hafnium triselenide (HfSe₃) in P2₁/m, No. 11, Se-site Ru (RuSe) (site 3 of 3), 1/24 substitution by r2SCAN+rVV10 => length of lattice vector a 5.243 angstrom, b-axis lattice constant 3.721 angstrom, c lattice constant 9.513 angstrom, average distance from the impurity site to the 4 nearest atoms 2.480 angstrom, per-atom volume change ΔV/V_0 -2.588 %
PtPdCu₆ in P4/mmm, No. 123 by DFT-r2SCAN => length of lattice vector a 3.681 angstrom, c lattice constant 7.351 angstrom
geikielite (magnesium titanate) in R-3, No. 148, Mg-site Cd (CdMg), 1/8 substitution by DFT-HSE06 => length of lattice vector a 5.073 angstrom, c lattice constant 13.98 angstrom, average distance from the impurity site to the 6 nearest atoms 2.254 angstrom, per-atom volume change ΔV/V_0 2.008 %
Zr₅TaN₆ in Pm, No. 6 by DFT-r2SCAN => length of lattice vector a 3.146 angstrom, b-axis lattice constant 5.486 angstrom, c lattice constant 8.336 angstrom
Pd₃AgZn in C2/m, No. 12 by DFT-r2SCAN => length of lattice vector a 14.79 angstrom, b-axis lattice constant 2.878 angstrom, c lattice constant 7.278 angstrom
Sr₂LaAg₆, film with its surfaces parallel to the (10-10) planes, thickness ≈ 14 Å, indexed as {11-20} in the underlying hexagonal cell by DFT-PBEsol => length of lattice vector a 3.836 angstrom, b-axis lattice constant 8.199 angstrom, nearest-neighbor distance averaged over all atoms 2.896 angstrom, thickness excluding van der Waals radii 11.78 angstrom
Y₂I₂Cl in C2/m, No. 12, Y-site Hf (HfY) (next to 1 Cl), 1/12 substitution by r2SCAN+D3(BJ) => length of lattice vector a 17.28 angstrom, b-axis lattice constant 3.966 angstrom, c lattice constant 12.03 angstrom, mean separation between the doped site and its nearest neighbour (NN) 2.586 angstrom, per-atom volume change ΔV/V_0 -1.075 %
Li₂NbO₃ in C2/m, No. 12 by DFT-HSE06 => length of lattice vector a 5.207 angstrom, b-axis lattice constant 8.790 angstrom, c lattice constant 5.234 angstrom